Calculated properties

[DFT (PBEsol)] Hf2WTiO8 in Cmmm (remark: doubtful): density of states within about 0.4 eV of the Fermi energy = 0.506 states/eV per atom
[DFT (r2SCAN)] KSrZrNbO6 in P4/nmm, +0.75% isotropic strain within the (001) plane: a = 5.816 Å, c = 8.138 Å, D_calc = 4.908 g cm⁻³, mean nearest-neighbour distance = 2.181 Å, shortest center-to-vertex distance in the K coordination polyhedron = 2.886 Å, longest K–neighbour distance in the first coordination sphere = 2.910 Å
[PW91] NaLiBi2O6 in R3 (remark: doubtful: it includes the strain energy of another functional's geometry): E_f = -1.21 eV atom⁻¹
[DFT (PBEsol)] MgCdIn4O8 in F-43m, uniaxial [110] strain of -3%: E_strain = 5.782 meV per atom, applied uniaxial stress (σ > 0 for tension) = -4.449 GPa
[vdW-DF-C09] HfZrTiN3 in P3m1, -0.5% biaxial strain in the (0001) plane: density of states within about 0.2 eV of the Fermi energy = 0.329 states/eV per atom
[HSEsol] Li2SbNbO6 in R3: theoretical smallest direct gap = 4.745 eV
[PET-OMat-S (machine-learned potential)] Hf2CoPt3Si4 in C222 (remark: without LO-TO splitting): highest-frequency Γ mode without LO–TO splitting = 541 1/cm
[DFT-LDA] LiNi3Cu3Sn in Amm2, -2.4% isotropic strain within the (100) plane: V/N = 11.4 Å^3/atom
[DFT (PBEsol)] HfTa2W4N7 in C2/m: density of states within about 0.4 eV of the Fermi energy = 0.292 states/eV per atom
[PBE+D3(BJ)] ordered PtS0.5Se1.5 in P2/m, uniaxial [010] strain of -3%: V/N = 19.1 Å^3/atom
[PBE+U] GdCrGe3 in P63/mmc: total magnetic moment per atom = 1.14 μB/atom
[MS2] tantalum(IV) sulfide, 2D sheet, in-plane εxx = εyy = +2%: density of states within about 0.2 eV of the Fermi energy = 0.547 states/eV per atom, average in-plane stress σ2D (+ tensile, − compressive) = 2.287 N/m